Simulation summary

SrZrO3 (Pnma), Ge substituting for O (site 1 of 2), 1 in 24 | DFT-PBEsol | net spin magnetisation per cell: 2 Bohr magnetons | maximum spin magnetic moment on a single atom: 0.668 Bohr magnetons
tetragonal Ru$_{2}$CoAl$_{3}$ (#123), $\mathrm{V_{Al}}^{0}$ defect (8-fold site), calculated in a cell of 24 atoms | MS0 | density of states within about 0.4 eV of the Fermi energy: 0.753 states/eV per atom
CsKCd2P2 (P-3m1) | PET-MAD-S 1.6 (machine-learned potential) | wavenumber of the lowest-lying optical phonon at the Brillouin zone centre (negative if imaginary): 47.22 cm-1
In6TeO12 (R-3), S substituting for O (2-fold site), 8.33% S | mBJ | median energy of optical transitions: 9.531 eV
A15 Nb3Sn (Pm-3n), Cr substituting for Nb, 1 in 24 | SevenNet-0 (machine-learned potential) | ΔE$_{sub}$: 0.56 eV
orthorhombic CsNa$_{2}$F$_{3}$ (#71), (010) surface, 6.9-Å-thick slab | HSE12s | VBM depth below vacuum: 7.67 eV
CaP (P-62m) | PET-OMat-S (machine-learned potential) | cell volume per atom: 24.3 Å3/atom
monoclinic CoNiTe$_{4}$ (#12), (010) surface, 5.7-Å-thick slab | DFT-r2SCAN (remark: doubtful: it includes the strain energy of another functional's geometry) | surface energy σ: 0.72 J m⁻²
tetragonal CaC$_{4}$O$_{4}$ (calcium squarate) (#141) | DFT-PBEsol | cell volume per atom: 13.5 Å3/atom
tetragonal Zr$_{3}$PbO$_{8}$ (#121) | DFT-HSE06 | unit cell dimension a: 5.121 angstrom | c-axis length: 10.62 angstrom
tetragonal SnSi$_{9}$ (#82), $\mathrm{Si_{i}}^{0}$ defect, calculated in a cell of 30 atoms | DD-r2SCANH | calculated maximum bandgap in the neighbourhood of the Fermi energy: 0.829 eV | maximum spin magnetic moment on a single atom: 0.000 Bohr magnetons
NiAuAgIn2 (P3m1), (11-20) surface, 4.4 Å film | DFT-PBEsol | calculated band gap E$_{g}$: 0.00 eV
Sr$_{2}$Zn$_{3}$O$_{5}$, (010)-oriented film, thickness ≈ 8 Å, indices referred to the ordered cell | DFT-PBEsol | unit cell dimension a: 3.339 angstrom | unit-cell edge length b: 18.23 angstrom | mean nearest-neighbor separation: 2.041 angstrom | thickness t measured between outermost atomic centres: 6.702 angstrom
tetragonal AgNi$_{5}$Te$_{8}$ (#119), $\mathrm{V_{Te}}^{0}$ defect (next to 1 Ag and 3 Ni), calculated in a cell of 28 atoms | TM | density of states within about 0.4 eV of the Fermi energy: 0.610 states/eV per atom
monoclinic Ca$_{2}$MgRuO$_{6}$ (#12), $\mathrm{Mg_{Ru}}^{0}$ defect, calculated in a cell of 40 atoms | DFT-HSE06 | net spin magnetisation per cell: 2 Bohr magnetons | maximum spin magnetic moment on a single atom: 0.771 Bohr magnetons
orthorhombic V$_{2}$Al$_{3}$ (#63) | DFT (LDA) | density of states within about 0.4 eV of the Fermi energy: 0.869 states/eV per atom